DFT results

Crystal  System  Theory  Remark  log10 k_f (k_f in s⁻¹, ZPE-corrected) at 125 °C  log10 k_f (k_f in s⁻¹, ZPE-corrected) at 400 °C  log10 of the ZPE-corrected reverse rate constant in s⁻¹ at 125 °C  log10 of the ZPE-corrected reverse rate constant in s⁻¹ at 400 °C
O dangling bond (backed by one Si) near the interface of SiO2 on Si0.75Ge0.25(001) strained to Si  5.3 Å into the amorphous SiO2 from interface 1, total charge 0, reaction: O-H → bare O + H on a nearby anion  RPBE + transition-state theory with a kT/h prefactor  one path at one site in one model; not checked against measurements  -20.0  -6.3  9.3  11.0